atomic O adsorbed on Rh(211) precovered with 1.7 hfac per nm², 1.78 nm² cell, hfac: hexafluoroacetylacetonate by RPBE//rev-vdW-DF2 (remark: the same calculation in rev-vdW-DF2 missed its lab check on clean surfaces; the search may have missed a lower arrangement of the layer; the clean surface's cell may differ in width) -> change in adsorption energy from the clean surface (positive if weaker) 0.02 eV
adsorbate-free Si(100) with buckled Si-Si dimers in a p(2×2) arrangement, Cl atom (in Cl5Si2; bonded to Si; Cl-Si 2.07 Å; one of 4 alike) of reacted Si2Cl6 (split into Cl5Si2 (on Si) and Cl (on Si)), θ = 0.85 nm⁻² by r2SCAN+rVV10 (remark: other products may be lower) -> height above the adsorbate-free surface's top heavy atom 1.6 Å
reaction SrCl⁺(g) → Sr(g) + Cl⁺(g) by ωB97M-V//ωB97X-D3(BJ) (remark: not checked against measurements) -> dissociation energy at 0 K 11.64 eV
amorphous In-Ga-Zn oxide (In:Ga:Zn = 3:2:1), Ga atom (bonded to 4 O; to 5 O without the defect; 2.35 Å from the defect) at an O vacancy (charge 0; the missing O was bonded to 2 In and 1 Ga; nearest metals In at 1.7 Å, In at 1.8 Å, Ga at 2.4 Å, In at 3.0 Å and Ga at 3.4 Å) by DFT (r2SCAN) (remark: such values missed their lab check; a learned potential made the glass) -> quadrupole coupling C_Q of ⁷¹Ga -12.5 MHz, field-gradient asymmetry η 0.78
dimerized (100) surface of Si0.5Ge0.5 with (2×1) periodicity and one hydrogen atom adsorbed on each dimer atom, Hf atom (in C4H12HfO4; bonded to 4 O, and to Ge of the surface) of reacted Hf(OMe)4 (inserted into a surface Ge-Si bond), θ = 0.82 nm⁻² by HSE06 ΔSCF on r2SCAN+rVV10 geometries (remark: not checked against measurements; one random arrangement of the alloy; other products may be lower; less sure for a transition metal in a compound) -> core-level Hf 4f7/2 binding-energy shift (relative to Hf bonded to 4 O in gaseous Hf(OMe)4) -0.78 eV
gas-phase dissociative electron attachment e⁻ + In(CH2Ph)Cl2 → In(CH2Ph)Cl + Cl⁻ by ωB97M-V//ωB97X-D3(BJ) (remark: not checked against measurements) -> thermochemical threshold energy at 0 K 0.24 eV
zinc oxide, Mn_Zn center, charge +2, spin 3/2, about Cs symmetry, nucleus: Zn with 4 O at 1.93 to 2.04 Å, 3.33 Å from the atom with the most spin, mean of 2 alike by PBEsol on HSE06 geometries -> quadrupole coupling eQVzz/h of ⁶⁷Zn 17.2 MHz, net spin on the atom (in its Voronoi cell) 0.013 electrons
alpha-alumina, F_O-Ga_Al pair, charge -1, atom: Ga with 5 O at 2.02 to 2.49 Å and 1 F at 2.31 Å, part of the defect by HSE06 ΔSCF on r2SCAN geometries (remark: such values missed their lab check, which had only other elements) -> core-level Ga 2p binding-energy shift (relative to Ga on Al's site at charge 0) -2.52 eV
rhodium silicide (P2_13), freestanding 0.54 nm (111) film, asymmetric slab of 8 atomic layers, Rh-terminated top surface cut 0.81 Å above the next Si layer, T = 300 K, transport along [10-1] by PBEsol on rescaled r2SCAN geometries (remark: not checked against measurements) -> ballistic conductance per width 2.69 G₀/nm, ballistic conductance per cross-sectional area 0.386 ×10¹⁵ S/m², ratio to the bulk's ballistic conductance per area 3.84, ratio to the bulk's conductivity (at the same constant relaxation time) 2.43
gas-phase dissociation Ru(EtCp)Me⁻ → Ru(EtCp)⁻ + CH3 by ωB97M-V//ωB97X-D3(BJ) (remark: not checked against measurements; a ground state's spin is unsure) -> dissociation energy at 0 K 2.97 eV
the reaction CH2CHCC* → CHCHCC* + H* on Cu(111) by r2SCAN+rVV10//rev-vdW-DF2 (remark: not checked against measurements) -> reaction energy (each species adsorbed separately) 0.19 eV
O–In pair (neutral atoms, isolated), lowest state found, impact parameter b = 0, vs. E_cm by scalar-relativistic CCSD(T) (remark: not checked against measurements) -> distance of closest approach (at 1000 eV) 0.4638 Å, distance of closest approach (at 3000 eV) 0.2995 Å